DFT results

tetragonal NiIn2(101) surface (I4/mmm, #139); RPBE; H adsorption energy (RPBE): -0.11 eV; RPBE-calculated adsorption energy E_ads for CO: -1.17 eV; energy of adsorption of H minus that of CO using the Hammer–Hansen–Nørskov revised PBE (RPBE) functional: 1.06 eV
tetragonal K2PtH4 (P42/mnm, #136); r2SCAN meta-GGA; ρ: 3.65 g/cm3; energy relative to the most stable decomposition products: -37 meV/atom; cohesive energy: 2.88 eV atom⁻¹
tetragonal GdPd3P(001) surface (P4/nmm, #129); RPBE; N adsorption energy (RPBE): 0.31 eV
Cl–Si–Si(O)–Br dimer under +1% strain; DFT (PBE); energy cost of strain and steric crowding: 1.00 eV per dimer; ionization energy EI: 5.52 eV